rhombohedral BaHfSb2S6 (R3, no. 146)
functional: r2SCAN meta-GGA
magnetic moment: 0.00 μB per atom

cubic BiOF (P213, no. 198)
functional: r2SCAN meta-GGA
magnetic moment: 0.00 μB per atom

orthorhombic K2CuNbS4 (Fddd, no. 70)
functional: r2SCAN+rVV10
magnetic moment: 0.00 μB per atom

tetragonal RbCd2Bi2 (I4/mmm, no. 139)
functional: r2SCAN+rVV10
magnetic moment: 0.00 μB per atom